With MGGAC, we obtain for NbZrAl4 [F-43m] a reflectance at 589 nm of 52.44 %, a refractive index at 589 nm of 3.682, an extinction coefficient at 589 nm of 3.007, a refractive index at 193 nm of 1.374 and an extinction coefficient at 193 nm of 2.813. With BEEF-vdW, we obtain for Sr2Co3O5 [No. 71] a density of states within about 0.2 eV of the Fermi level of 0.778 states/eV per atom, a spin polarisation near the Fermi level of -66.45 % and a largest spin moment on one atom of 2.231 μB.